Within HISS, the hydrogen–yttrium complex (H_i–Y_Hf) in monoclinic HfO2 (net magnetization 1 μB (q = +1), 0 μB (q = 0)) is found to have a configuration-coordinate difference ΔQ between the q = +1 and q = 0 equilibrium geometries of 3.67 amu^½ Å and a maximum ionic displacement between the +1 and 0 charge states of 0.18 Å.
A nitrogen–aluminum divacancy (Vac_N–Vac_Al) in wurtzite AlN in P6_3mc, hexagonal (M_tot = 1 μ_B at q = +3, M_tot = 0 μ_B at q = +2, metastable state at q = +2) was studied in DD-r2SCAN (remark: the spin is unsure; may be a broken-symmetry spin state), where its configuration-coordinate difference ΔQ between the q = +3 and q = +2 equilibrium geometries equals 1.35 amu^½ Å and its maximum ionic displacement between the +3 and +2 charge states equals 0.17 Å.
Within r2SCAN, N on O's site next to a vacancy of Zn in wurtzite ZnO in P63mc (net spin 1 μB at charge 0 and 2 μB at charge -1, in a metastable form at charge 0) (remark: one charge is never the lowest (negative U); may be a broken-symmetry spin state) is found to have a configuration-coordinate difference ΔQ between the q = 0 and q = -1 equilibrium geometries of 0.72 amu^½ Å and a maximum ionic displacement between the 0 and -1 charge states of 0.04 Å.
The vacancy–carbon complex (Vac_N–C_N) in β-Si3N4 (3-fold Si-coordinated N site (mean distance 1.73 Å) and 3-fold Si-coordinated N site (mean distance 1.74 Å), total magnetic moment 0 μB for q = +2 and 1 μB for q = +1, metastable configuration for q = +1) was studied in r2SCAN (remark: one charge is never the lowest (negative U)), where its configuration-coordinate difference ΔQ between the q = +2 and q = +1 equilibrium geometries equals 4.06 amu^½ Å and its maximum ionic displacement between the +2 and +1 charge states equals 0.53 Å.